Computed values

mBEEF predicts that Ga5NiLu (P4/mmm, no. 123) has a formation enthalpy of -0.51 eV atom⁻¹.
rev-vdW-DF2 gives Hg2Pb3S5 (R3m, no. 160) a formation enthalpy of -0.43 eV atom⁻¹.
PBEsol predicts that Zn2MgF6 (P-31m, no. 162) has a formation enthalpy of -2.67 eV atom⁻¹.
SevenNet-0 (machine-learned potential) predicts that TaMg2Se3 (P-3m1, no. 164) has a formation enthalpy of -0.84 eV atom⁻¹.